* NbMoCo4 in F-43m, -3.6% biaxial strain in the (001) plane: DFT (PBE) theoretical electronic band gap 0.00 eV
* Sr2HfSnO6 in P4/mmm: HSE06@PBE theoretical electronic band gap 4.46 eV
* PbLaScO4 in I4mm: GW (G₀W₀@PBE) theoretical electronic band gap 2.97 eV
* hexagonal S2 W1 in P63/mmc, on the lattice of WSe2: B3LYP theoretical electronic band gap 1.56 eV; vs expt.: unstrained S2 W1 (P63/mmc): band gap 1.35 eV (indirect, bulk)
* hexagonal Si1 Sn1 in P63mc: hybrid DFT (HSE06) theoretical electronic band gap 0.76 eV
* trigonal N3 Sc2 Y1 in P-3m1: DFT (PBE) theoretical electronic band gap 0.00 eV
* monoclinic Al3 As5 In2 in C2, -1% biaxial strain in the (001) plane: HSE06@PBE theoretical electronic band gap 1.53 eV
* rhombohedral Pd4 Pt1 in R-3m, -1% uniaxial strain along [0001]: DFT (r2SCAN) theoretical electronic band gap 0.00 eV